Calculated properties

Within LDA, V(In) (q = 0) (next to 4 P) in trigonal Al6 As3 In2 P5 (space group No. 156) (simulation box of 64 atoms) (remark: doubtful: the moment doesn't fit the electron count, so bands are partly filled on this k-mesh) is found to have a total magnetization of the cell of 0.778 Bohr magnetons and a largest local spin magnetic moment μ_spin of 0.556 Bohr magnetons.
Within r2SCAN+rVV10, Ni substituting for Sb (5-fold site) in stibnite Sb2S3 (space group Pnma) (1 in 16) is found to have a total magnetization of the cell of 1 Bohr magnetons and a largest local spin magnetic moment μ_spin of 0.712 Bohr magnetons.
Co substituting for Rh in Mg3YRhNi7 (space group R3m) (1 in 4) was studied in r2SCAN (remark: doubtful), where its total magnetization of the cell equals 9.382 Bohr magnetons.
Within LAK, In(Mg) in cubic Mg1 O2 (space group No. 205) (25% In doping) is found to have a total magnetization of the cell of 1 Bohr magnetons and a largest local spin magnetic moment μ_spin of 0.450 Bohr magnetons.
Within optPBE-vdW, Sb(Rh) in rhombohedral Ca3 Co1 O6 Rh1 (space group No. 167) (1 out of 4) is found to have a total magnetization of the cell of 14 Bohr magnetons and a largest local spin magnetic moment μ_spin of 2.642 Bohr magnetons.
V(N) (q = 0) (3-fold site) in orthorhombic NaHCN2 (space group No. 57) (simulation box of 40 atoms) was studied in r2SCAN, where its total magnetization of the cell equals 1 Bohr magnetons and its largest local spin magnetic moment μ_spin equals 0.190 Bohr magnetons.
A neutral P vacancy in Rb2AsP2 (space group Fmmm) (30-atom cell) was studied in r2SCAN+D4, where its total magnetization of the cell equals 1 Bohr magnetons and its largest local spin magnetic moment μ_spin equals 0.156 Bohr magnetons.
Within r2SCAN+rVV10, a neutral Te-on-Cr antisite in SnCr2Te4 (space group I41/amd) (28-atom cell) is found to have a total magnetization of the cell of 22 Bohr magnetons and a largest local spin magnetic moment μ_spin of 3.524 Bohr magnetons.
Sr(Hf) in scheelite-type HfGeO4 (1 out of 4) was studied in r2SCAN, where its total magnetization of the cell equals 2 Bohr magnetons and its largest local spin magnetic moment μ_spin equals 0.273 Bohr magnetons.
Within HSE06, V(Se) (q = 0) (site 2 of 2) in monoclinic Ag2 Cr2 Ni1 Se6 (space group No. 12) (simulation box of 33 atoms) is found to have a total magnetization of the cell of 0.741 Bohr magnetons and a largest local spin magnetic moment μ_spin of 3.225 Bohr magnetons.
Within LDA, substitutional vanadium on the Zn site in zincblende ZnTe (25% V doping) is found to have a total magnetization of the cell of 3 Bohr magnetons and a largest local spin magnetic moment μ_spin of 2.351 Bohr magnetons.
S(Cl) (site 1 of 2) in rhombohedral Cd1 Cl6 Na2 Sn1 (space group No. 146) (1 out of 24) was studied in r2SCAN+D3(BJ)-ATM, where its total magnetization of the cell equals 1 Bohr magnetons and its largest local spin magnetic moment μ_spin equals 0.232 Bohr magnetons.